DFT results

[r²SCAN+D3(BJ)] C₁₇H₁₅NO₄ [P1, #1]: formation energy from the elements = -0.2 eV per atom
[rev-vdW-DF2] ordered InSbS₀.₅Te₂.₅, 2D sheet (remark: doubtful: it includes the strain energy of another functional's geometry): formation energy from the elements = -0.1 eV per atom
[PET-OMat-S (machine-learned potential)] Cr2MoAu12 [I4/m]: formation energy from the elements = 0.1 eV per atom
[DFT (LDA)] BaCa₂Zn₂CdIn [R3m, #160] (remark: doubtful: it includes the strain energy of another functional's geometry): formation energy from the elements = -0.3 eV per atom
[DFT-PBEsol] Sc₅Ru₄Ga [P4/mmm, #123]: formation energy from the elements = -0.6 eV per atom
[MACE-MPA-0 (machine-learned potential)] MgHg4Zn2Te7 [Imm2]: formation energy from the elements = -0.4 eV per atom
[rSCAN] La₃CuN₃ [P4/mmm, #123] (remark: doubtful: it includes the strain energy of another functional's geometry): formation energy from the elements = -1.3 eV per atom
[LAK] ordered Cd₀.₂₅Hg₀.₇₅S₀.₂₅Te₀.₇₅ [Pmm2, #25] (remark: doubtful: it includes the strain energy of another functional's geometry): formation energy from the elements = -0.2 eV per atom
[DFT (LDA)] Pd₄Al [I4/m, #87] (remark: doubtful: it includes the strain energy of another functional's geometry): formation energy from the elements = -0.5 eV per atom
[DFT (LDA)] In₃PAs₂ [I4̄m2, #119]: formation energy from the elements = -0.2 eV per atom
[r²SCAN+D3(BJ)] V₂TiReS₈ [Amm2, #38] (remark: doubtful: a missing or small moment may come from starting with too little spin, or none): formation energy from the elements = -1.1 eV per atom
[mBEEF] Sn₆Ge₅Si [P3m1, #156] (remark: doubtful: it includes the strain energy of another functional's geometry): formation energy from the elements = 0.1 eV per atom